Computed values

Task: estimate the MACE-MPA-0 (machine-learned potential) result for Ca2In2La4OS [I4/mmm, #139].
Answer: heat of formation -1.2 eV atom⁻¹

Task: estimate the DFT (PBEsol) result for C3Cr2Ta2 [C2/m, #12].
Answer: heat of formation -0.5 eV atom⁻¹

Q: What does hybrid DFT (HSE06) give for IrRuW2 [I4/mmm, #139]?
A: The heat of formation is -0.2 eV atom⁻¹.

Q: What does DFT (PBEsol) give for Br6RbV [C2/m, #12]?
A: The heat of formation is -1.1 eV atom⁻¹.

Q: What does DFT (PBEsol) give for Al4PdY2Zn [Amm2, #38]?
A: The heat of formation is -0.6 eV atom⁻¹.

Q: What does vdW-DF3-opt2 give for Sc4In3N7 [R3m] (remark: doubtful: it includes the strain energy of another functional's geometry)?
A: The heat of formation is -1.2 eV atom⁻¹.

Q: What does r²SCAN+SOC give for Si3Te4 [R-3m, #166] (remark: doubtful: it includes the strain energy of another functional's geometry)?
A: The heat of formation is 0.1 eV atom⁻¹.

Task: estimate the DFT (r2SCAN) result for AgCsH2I4 [I422, #97].
Answer: heat of formation -0.5 eV atom⁻¹